According to transition-state theory on r2SCAN+rVV10, a lone aluminum adatom at a B step on Al(111) whose edge has magnesium in every second site (remark: this method missed its lab check on barriers; the added element's arrangement is assumed) has a rate per path of hopping along the step's foot (25 °C) of 2900 s⁻¹, a rate per path of hopping along the step's foot (100 °C) of 200000 s⁻¹, a rate per path of hopping along the step's foot (250 °C) of 2.5e+07 s⁻¹ and a rate per path of hopping along the step's foot (400 °C) of 3.6e+08 s⁻¹.